1. hexagonal CuS, substitutional Br impurity at the S site (Br_S) (4-fold site), 16.7% Br: DFT-r2SCAN lattice parameter a 3.719 Å, lattice constant c 18.56 Å, mean distance between the dopant and its 4 nearest neighbours 2.759 Å, volume change per atom 10.53 %
2. α-quartz SiO2 (P3_121): DFT-PBE lattice parameter a 5.021 Å, lattice constant c 5.512 Å; vs measured: a = 4.913, c = 5.405 Å (alpha quartz, 298 K, X-ray powder diffraction)
3. NbMoSe4 (P-6m2), substitutional Fe impurity at the Mo site (Fe_Mo), 1 in 4: rev-vdW-DF2 lattice parameter a 3.380 Å, lattice constant c 12.73 Å, mean distance between the dopant and its 6 nearest neighbours 2.466 Å, volume change per atom -1.180 %
4. WGeSi (C2/m), Al substituting for Si, 1 in 12: DFT-PBEsol lattice parameter a 8.663 Å, unit-cell edge length b 3.260 Å, lattice constant c 6.519 Å, mean distance between the dopant and its 10 nearest neighbours 2.683 Å, volume change per atom 0.387 %